Simulation summary

[harmonic transition-state theory on r²SCAN+rVV10//rev-vdW-DF2] reaction Ru(cyclo[CCHCHCHCHCH])(tmm)* → Ru(tmm)* + cyclo[CCHCHCHCHCH]* on Ru(0001), tmm: trimethylenemethane (remark: the same calculation in rev-vdW-DF2 missed its lab check on barriers; an adsorbate's ring lies on the surface, and has nearly left its metal): decadic logarithm of the forward rate coefficient in s⁻¹ at 200 °C = 3.2, decadic logarithm of the forward rate coefficient in s⁻¹ at 300 °C = 4.9, decadic logarithm of the forward rate coefficient in s⁻¹ at 400 °C = 6.1
[harmonic transition-state theory on optB88-vdW//rev-vdW-DF2] the reaction CH3OH* + Cl* → CH3O* + HCl* on Mo(321) precovered with 7.2 Cl per nm², 1.11 nm² cell (remark: the same calculation in rev-vdW-DF2 missed its lab check on clean surfaces' barriers; the barrier may be too high, as the path starts above the reactants' lowest state): common logarithm of the rate constant of the forward reaction in s⁻¹ per site, at 200 °C and unit coverages = 2.0, common logarithm of the rate constant of the forward reaction in s⁻¹ per site, at 300 °C and unit coverages = 3.7, common logarithm of the rate constant of the forward reaction in s⁻¹ per site, at 400 °C and unit coverages = 5.0, log10 of the site-normalized backward rate constant in s⁻¹ at unit coverages, 300 °C = 8.0